DFT results

When P6$_3$/mmc Hf(10$\bar{1}$1) on C2/c SrGa$_4$O$_7$(110), lattice match 3 is calculated with r2SCAN+rVV10, the minimum distance across the interface d$_{min}$ is 2.00 Å and the interfacial dipole is 1.02 eV.

When Fm$\bar{3}$m Ag(110) on R$\bar{3}$m Bi$_2$Se$_3$(0001) is calculated with r2SCAN+rVV10, the minimum distance across the interface d$_{min}$ is 2.64 Å and the interfacial dipole is -0.346 eV.

We ran r2SCAN+rVV10 on P6$_3$/mmc Er(10$\bar{1}$1) on I$\bar{4}$2d CdSiAs$_2$(110) and found that its minimum distance across the interface d$_{min}$ is 2.69 Å and its interfacial dipole is -1.34 eV.

We ran r2SCAN+rVV10 on Fm$\bar{3}$m TiN(100) on Pnnm RuAs$_2$(101) and found that its minimum distance across the interface d$_{min}$ is 2.05 Å and its interfacial dipole is -1.55 eV.

We ran r2SCAN+rVV10 on Pm-3m ScPd3(110) on F-43m ZnSe(110) and found that its minimum distance across the interface d$_{min}$ is 2.60 Å and its interfacial dipole is -0.896 eV.

When Im$\bar{3}$m Na(110) on Fd$\bar{3}$m Gd$_2$Sn$_2$O$_7$(110) is calculated with r2SCAN+rVV10, the minimum distance across the interface d$_{min}$ is 2.16 Å and the interfacial dipole is -0.914 eV.

When Fm$\bar{3}$m Cu(111) on P6$_3$mc ZnS(0001)A [4H polytype] is calculated with r2SCAN+rVV10, the minimum distance across the interface d$_{min}$ is 2.16 Å and the interfacial dipole is -0.401 eV.

When Fm$\bar{3}$m Ag(110) on P$\bar{4}$m2 AlInAs$_2$(100) [zincblende (110)] is calculated with r2SCAN+rVV10, the minimum distance across the interface d$_{min}$ is 2.58 Å and the interfacial dipole is -0.587 eV.

When Fm-3m TiN(100) on I-42d ZnSnAs2(100) is calculated with r2SCAN+rVV10, the minimum distance across the interface d$_{min}$ is 2.21 Å and the interfacial dipole is -1.08 eV.

We ran r2SCAN+rVV10 on Fm$\bar{3}$m Cu(110) on C2/m MgMoO$_4$(010) and found that its minimum distance across the interface d$_{min}$ is 2.08 Å and its interfacial dipole is 0.737 eV.

When R-3m Sb(0001) on Fd-3m La2Zr2O7(110) is calculated with r2SCAN+rVV10, the minimum distance across the interface d$_{min}$ is 3.18 Å and the interfacial dipole is 0.144 eV.

When Pm$\bar{3}$m SrMg(111) on I4$_1$/amd BaCu$_2$O$_2$(100) is calculated with r2SCAN+rVV10, the minimum distance across the interface d$_{min}$ is 1.97 Å and the interfacial dipole is 1.35 eV.

When Fd-3m Si(110) on P3121 GeO2(10-10) is calculated with r2SCAN+rVV10, the minimum distance across the interface d$_{min}$ is 1.62 Å.

When I4/mmm TiAl$_3$(001) on Fm$\bar{3}$m MgO(100) is calculated with r2SCAN+rVV10, the minimum distance across the interface d$_{min}$ is 1.99 Å and the interfacial dipole is 2.01 eV.

When Fm$\bar{3}$m Pt(111) on Pna2$_1$ BeSiN$_2$(100) is calculated with r2SCAN+rVV10, the minimum distance across the interface d$_{min}$ is 2.08 Å and the interfacial dipole is 0.730 eV.

When Cmcm ZrSi$_2$(001) on I4$_1$/amd ZrSiO$_4$(110) is calculated with r2SCAN+rVV10, the minimum distance across the interface d$_{min}$ is 1.80 Å and the interfacial dipole is 0.258 eV.